{"formula": "monoclinic ZrTe2S", "sg": "#11", "case": "keeping the TiTe2S lattice", "xc": "HSE06+D3(BJ)", "density of states within about 0.2 eV of the Fermi level [states/eV per atom]": 0.152}
{"formula": "tetragonal CsMg2GaSe4", "sg": "#121", "xc": "DFT (PBEsol)", "bulk modulus [GPa]": 36}
{"formula": "In4GaAs3Sb2", "sg": "R3m", "case": "at 6 GPa", "xc": "N12", "volume [Å³/atom]": 26.9}
{"formula": "tetragonal La3FeSn", "sg": "#99", "xc": "DFT (PBEsol)", "remark": "without LO-TO splitting", "highest zone-center phonon frequency [cm-1]": 134}
{"formula": "rhombohedral MgSrPdAg", "sg": "#160", "xc": "DFT (PBEsol)", "volume [Å³/atom]": 23.9}
{"formula": "rhombohedral ordered Sc0.5Ga0.5N", "sg": "#166", "xc": "DFT (PBEsol)", "remark": "without LO-TO splitting", "highest zone-center phonon frequency [cm-1]": 660}
{"formula": "orthorhombic TiRh5", "sg": "#65", "case": "uniaxially strained by +1% along [001]", "xc": "DFT (PBEsol)", "volume [Å³/atom]": 13.7}
{"formula": "orthorhombic Hg2TiSe2S2", "sg": "#42", "xc": "PET-OMat-S (machine-learned potential)", "lowest optical phonon at the zone centre (negative if imaginary) [cm⁻¹]": 23.86}
{"formula": "trigonal Mg3Cd3Se5Te", "sg": "#156", "case": "uniaxially strained by -2.4% along [0001]", "xc": "DFT-LDA", "uniaxial stress, positive in tension [GPa]": -1.276}
{"formula": "rhombohedral ordered Cd0.5Zn0.5S", "sg": "#160", "case": "shear strain of +1.5% between the [0001] and [11-20] directions", "xc": "DFT (PBEsol)", "energy relative to the unstrained cell [meV/atom]": 0.299, "shear stress [GPa]": 0.293}
{"formula": "trigonal Ag2CuAl9", "sg": "#164", "xc": "HSE06 hybrid DFT", "formation energy [eV/atom]": 0.03}
{"formula": "orthorhombic Pt3Au", "sg": "#65", "xc": "r2SCAN meta-GGA", "computed band gap [eV]": 0.00}
{"formula": "orthorhombic TaTi3Mo4", "sg": "#47", "xc": "LDA (VWN)", "density of states within about 0.2 eV of the Fermi level [states/eV per atom]": 1.497}
{"formula": "Ba4AsI5", "sg": "C2/m", "case": "on the lattice of Pb4AsI5", "xc": "HSE06 hybrid DFT", "computed smallest direct gap [eV]": 1.813}
{"formula": "rhombohedral ordered Ba0.5Sr0.5SO4", "sg": "#148", "case": "P = 10 GPa", "xc": "PBEsol+D3", "computed smallest direct gap [eV]": 6.593}
{"formula": "cubic MgSiF6 (magnesium hexafluorosilicate)", "sg": "#225", "xc": "DFT-LDA", "lowest optical phonon at the zone centre (negative if imaginary) [cm⁻¹]": -57.15, "mean electronic relative permittivity": 1.894, "long-wavelength refractive index (mean over directions)": 1.376, "birefringence (extraordinary less ordinary index)": 0.000}